First-principles data

At the r²SCAN level, TcCuF₆ [R3̄, rhombohedral] (ε_biax = +1.5% in the (0001) plane) (remark: doubtful: the average over energy may be far from the value at the Fermi level itself, and can even change the other way) shows a density of states within about 0.2 eV of the Fermi level of 1.517 states/eV per atom.
According to DFT-LDA, ScTiPbN [P3̄m1, trigonal] has a density of states within about 0.2 eV of the Fermi level of 0.473 states/eV per atom.
According to vdW-DF2, Hf₅Pd [Cmmm, orthorhombic] (+0.5% axial strain in the [100] direction) has a density of states within about 0.2 eV of the Fermi level of 1.395 states/eV per atom, an energy relative to the unstrained cell of 0.231 meV/atom and a uniaxial stress, positive in tension of 0.546 GPa.
At the DFT-LDA level, Cr4Mo3 [C2/m] shows a density of states within about 0.2 eV of the Fermi level of 0.775 states/eV per atom.
According to HSE, LaZnGa [Imma, orthorhombic] has a density of states within about 0.2 eV of the Fermi level of 0.404 states/eV per atom.
At the SCAN level, Ta2Co3Ir [R-3m] shows a density of states within about 0.2 eV of the Fermi level of 0.924 states/eV per atom, a spin polarisation near the Fermi level of -9.73 % and a largest spin moment on one atom of 1.542 μB.
At the GGA-PBEsol level, Hf₆AlGaN₂ [Amm2, orthorhombic] shows a density of states within about 0.2 eV of the Fermi level of 0.469 states/eV per atom.
According to GGA-PBEsol, CoPt₂Al₂ [Imm2, orthorhombic] (at the lattice parameters of CoAg₂Al₂) has a density of states within about 0.2 eV of the Fermi level of 0.909 states/eV per atom, a spin polarisation near the Fermi level of -42.53 % and a largest spin moment on one atom of 0.755 μB.
At the v2-sregTM level, Ca2AuCu4As3 [P-4m2] (-1.2% biaxial strain in the (001) plane) shows a density of states within about 0.2 eV of the Fermi level of 0.296 states/eV per atom.
At the TASK level, WMoPAs₃ [Cm, monoclinic] shows a density of states within about 0.2 eV of the Fermi level of 0.258 states/eV per atom.
According to OFR2, ZrCuGe [I4/mmm, tetragonal] has a density of states within about 0.2 eV of the Fermi level of 0.302 states/eV per atom.
According to r²SCAN, BaLaTi₂O₅ [P4/mmm, tetragonal] has a density of states within about 0.2 eV of the Fermi level of 0.380 states/eV per atom, a shear modulus (Hill average) of 89.67 GPa, a Young's modulus (Hill average) of 226.9 GPa, an elastic constant C11 of 323.6 GPa, an elastic constant C12 of 138.8 GPa and an elastic constant C13 of 89.97 GPa.
According to HSE, Mn₂FeCoC₄ [I4̄, tetragonal] (-1.2% axial strain in the [001] direction) has a density of states within about 0.2 eV of the Fermi level of 0.244 states/eV per atom, a spin polarisation near the Fermi level of 18.11 % and a largest spin moment on one atom of 2.855 μB.
According to DFT-LDA, Si [Pm-3m] (+2.25% biaxial strain in the (001) plane, other dimensions held) has a density of states within about 0.2 eV of the Fermi level of 0.444 states/eV per atom and a mean Fermi velocity of 12.95 10⁵ m/s.
At the HISS+SOC level, V3Al [Cmcm] shows a density of states within about 0.2 eV of the Fermi level of 0.214 states/eV per atom.
At the r²SCAN level, NiH3 [Pm-3m] shows a density of states within about 0.2 eV of the Fermi level of 0.211 states/eV per atom and a mean Fermi velocity of 6.247 10⁵ m/s.